DFT results

compound	space group	case	theory	remark	formation energy before relaxation [eV]	change in total magnetization [μ_B]
TaMoN	P4/nmm, #129	point defect Va_N^×, N-rich growth conditions	r2SCAN	-	3.48	0.0
Be2SeS	I-42d, #122	point defect Va_Be^×, Be-rich growth conditions	r2SCAN	-	4.61	2
Zn2SnO4	Cmmm	neutral O vacancy, site 4j at 0 0.28 0.5, O-rich	r2SCAN	Another defect let the crystal relax to a form that is 15 meV per atom lower, so the crystal is unstable at 0 K, and these numbers are for the undistorted form	4.25	0.0
VTe2	C2/m, #12	point defect Va_V^×, V-rich growth conditions	r2SCAN+rVV10	-	3.06	-1.4
Hf2CuGe	P21/m, #11	point defect Va_Hf^×, in the hafnium-rich limit, 2e position at fractional coordinates 0.2, 0.25, 0.43	r2SCAN	ends as Cu on Hf's site beside a vacancy of Cu	3.90	0.0
YIrAl	Pnma, #62	point defect Va_Al^×, Al-rich growth conditions	r2SCAN	-	2.97	0.0
SrPd2P2	I4/mmm, #139	point defect Va_Sr^×, Sr-rich growth conditions	r2SCAN	-	3.78	0.0
WPt9Al2	P4/mmm, #123	point defect Va_W^×, W-rich growth conditions	r2SCAN	-	0.01	0.0
Fe11Si5	Pm-3m, #221	point defect Va_Si^×, lattice site 1a (0 0 0), μ_Si at the Si-rich limit	r2SCAN	-	0.88	5.8
BaCrS2	P4/nmm, #129	point defect Va_Ba^×, Ba-rich growth conditions	r2SCAN	-	4.86	0.4
YRh3B2	P6/mmm	neutral Rh vacancy, Rh-rich	r2SCAN	-	3.25	0.0
Sc2Cu2In	P4/mbm	neutral In vacancy, In-rich	r2SCAN	ends as Cu on In's site beside a vacancy of Cu	3.04	0.0